Compound	Space group	System	measured	Functional	Result
trigonal HfTiVN3	P-3m1, No. 164	ordered P-3m1 structure with 0% unlike-atom pairs	-	PBE	density of states within about 0.4 eV of the Fermi level 0.534 states/eV per atom
monoclinic manganese(II) bromide (MnBr2)	C2/m, No. 12	+1.6% (001) biaxial strain, out-of-plane dimension fixed	unstrained MnBr2 (CdI2 type, P-3m1): ordered moment = 5 μB (for Mn)	r2SCAN+rVV10	largest spin moment on one atom 4.511 μB; energy relative to the unstrained cell 3.208 meV/atom; mean in-plane stress, positive in tension 1.176 GPa